compound, symmetry, system, functional, remark, result
orthorhombic InGa₃PSb₃, "Amm2, No. 38", -3% biaxial strain in the (100) plane, PET-MAD-S 1.6 (machine-learned potential), -, strain energy 17.83 meV atom⁻¹; average in-plane stress (tensile positive) -3.544 GPa
Si, Ia-3, +3% uniaxial strain along [110], DFT (LDA), -, strain energy 7.708 meV atom⁻¹; uniaxial tensile stress (negative in compression) 4.539 GPa
Cd2Zn4S2TeSe3, Cm, +2% uniaxial strain along [001], Stillinger-Weber (force field), -, strain energy 2.847 meV atom⁻¹; uniaxial tensile stress (negative in compression) 1.890 GPa
monoclinic HgSb₂SeSCl₂, "Cm, No. 8", +2% biaxial strain in the (100) plane, PET-OMat-S (machine-learned potential), doubtful: it relaxed to a cell whose proportions differ from the given one's by over 8%, strain energy 1.904 meV atom⁻¹; average in-plane stress (tensile positive) 0.466 GPa
orthorhombic SnPbGe₄Si₁₀, "Amm2, No. 38", +1.5% biaxial strain in the (010) plane, PET-OMAD-S (machine-learned potential), -, strain energy 4.344 meV atom⁻¹; average in-plane stress (tensile positive) 2.101 GPa
hexagonal YTeF, "P6₃/mmc, No. 194", +1.2% uniaxial strain along [11-20], SevenNet-0 (machine-learned potential), -, strain energy 0.518 meV atom⁻¹; uniaxial tensile stress (negative in compression) 0.565 GPa
Cd4Mg3S2Se5, R3m, +2.4% biaxial strain in the (11-20) plane, DFT-r2SCAN, -, strain energy 9.411 meV atom⁻¹; average in-plane stress (tensile positive) 3.034 GPa
stannite Cu₂HgSnS₄, -, -3% uniaxial strain along [100], PET-OMAD-S (machine-learned potential), -, strain energy 1.914 meV atom⁻¹; uniaxial tensile stress (negative in compression) -0.955 GPa
Fe4STe3, P4mm, +4.5% biaxial strain in the (001) plane, rev-vdW-DF2, -, strain energy 32.33 meV atom⁻¹; average in-plane stress (tensile positive) 5.332 GPa
cubic Fe₃Ge (iron germanide), "Fm-3m, No. 225", +1% biaxial strain in the (110) plane, DFT-PBEsol, doubtful, strain energy 2.832 meV atom⁻¹
monoclinic Pb₄SSe₂Te, "C2/m, No. 12", +0.75% biaxial strain in the (001) plane, DFT-PBEsol, -, strain energy 0.929 meV atom⁻¹; average in-plane stress (tensile positive) 0.709 GPa
Cu6BiSbSe8, Amm2, +3.6% biaxial strain in the (001) plane, PET-MAD-S 1.6 (machine-learned potential), -, strain energy 7.531 meV atom⁻¹; average in-plane stress (tensile positive) 1.342 GPa
moganite (silica), -, -1.5% uniaxial strain along [100], DFT-r2SCAN, -, strain energy 0.982 meV atom⁻¹; uniaxial tensile stress (negative in compression) -1.296 GPa
orthorhombic Mn₃Cu intermetallic, "Pmmn, No. 59", -0.75% uniaxial strain along [001], MACE-MPA-0 (machine-learned potential), -, strain energy 0.364 meV atom⁻¹; uniaxial tensile stress (negative in compression) -1.277 GPa
tetragonal Sc₅SiTe₄, "I4/m, No. 87", +4.5% biaxial strain in the (001) plane, PET-OMAD-S (machine-learned potential), -, strain energy 42.96 meV atom⁻¹; average in-plane stress (tensile positive) 5.541 GPa
rhombohedral In₄AlN₄As, "R3m, No. 160", +2.4% uniaxial strain along [0001], DFT-r2SCAN, doubtful, strain energy 5.881 meV atom⁻¹
LaYAg3Zn, Cm, "+2% biaxial strain in the (100) plane, other dimensions held", SevenNet-l3i5 (machine-learned potential), -, strain energy 7.103 meV atom⁻¹; average in-plane stress (tensile positive) 2.354 GPa
tetragonal CdZnGeSe₄, "I-4, No. 82", -4.5% biaxial strain in the (001) plane, DFT-r2SCAN, -, strain energy 28.89 meV atom⁻¹; average in-plane stress (tensile positive) -4.218 GPa
rhombohedral Cs₄RbCuSb₂ (cesium rubidium copper antimonide), "R-3m, No. 166", +1% uniaxial strain along [1-100], PET-MAD-S 1.6 (machine-learned potential), -, strain energy -0.587 meV atom⁻¹; uniaxial tensile stress (negative in compression) -0.191 GPa
hexagonal K₆AsBi, "P-6m2, No. 187", +0.5% biaxial strain in the (10-10) plane, WC, -, strain energy 0.173 meV atom⁻¹; average in-plane stress (tensile positive) 0.132 GPa
rhombohedral InGa₄Al₂Sb₇ (indium gallium aluminum antimonide), "R3m, No. 160", "-4.5% biaxial strain in the (0001) plane, other dimensions held", DFT-r2SCAN, -, strain energy 55.62 meV atom⁻¹; average in-plane stress (tensile positive) -7.254 GPa
delafossite CuGaO2, R-3m, +1.12% shear strain between [1-100] and [0001], DFT-PBEsol, -, strain energy 0.129 meV atom⁻¹; shear stress 0.342 GPa
tetragonal Fe₄Ir intermetallic, "I4/m, No. 87", -1.2% biaxial strain in the (100) plane, PET-OMat-S (machine-learned potential), -, strain energy 2.846 meV atom⁻¹; average in-plane stress (tensile positive) -3.129 GPa
trigonal AuIn₂SnBi intermetallic, "P3m1, No. 156", "+3% biaxial strain in the (0001) plane, other dimensions held", PET-OMat-S (machine-learned potential), -, strain energy 11.87 meV atom⁻¹; average in-plane stress (tensile positive) 2.120 GPa